Calculated properties

Compound; Space group; Case; Theory; Result
cubic perovskite strontium hafnate; -; uniaxial strain ∥ [110]: +1.6%, transverse dimensions constant; optB88-vdW; "energy relative to the unstrained cell 3.243 meV/atom; uniaxial stress, positive in tension 4.610 GPa"
ordered Ge0.5Si0.5O2; Cc; -1.6% isotropic strain within the (001) plane; GGA-PBE; "energy relative to the unstrained cell 2.070 meV/atom; mean in-plane stress, positive in tension -1.123 GPa"
HfZrTiSiO8; P2; -1% biaxial strain in the (100) plane; r²SCAN; "energy relative to the unstrained cell 1.952 meV/atom; mean in-plane stress, positive in tension -2.416 GPa"
Ge2SiN4; Pm; uniaxial [010] strain of +2%; LDA; "energy relative to the unstrained cell 5.718 meV/atom; uniaxial stress, positive in tension 8.005 GPa"
Mg2ZnO3; I4/mmm; +0.75% biaxial strain in the (001) plane; GGA-PBEsol; "energy relative to the unstrained cell 0.871 meV/atom; mean in-plane stress, positive in tension 2.164 GPa"
Ga2Al2SiO8; C2/m; +1.6% isotropic strain within the (001) plane; GGA-PBE; "energy relative to the unstrained cell 5.314 meV/atom; mean in-plane stress, positive in tension 5.414 GPa"
ordered Hg0.5Zn0.5S0.5Te0.5; P3m1; +1.5% isotropic strain within the (0001) plane; Stillinger-Weber (force field); "energy relative to the unstrained cell 3.811 meV/atom; mean in-plane stress, positive in tension 1.479 GPa"
silica (SiO2); C2/c; -2.25% isotropic strain within the (001) plane; GGA-PBEsol; "energy relative to the unstrained cell 3.554 meV/atom; mean in-plane stress, positive in tension -1.996 GPa"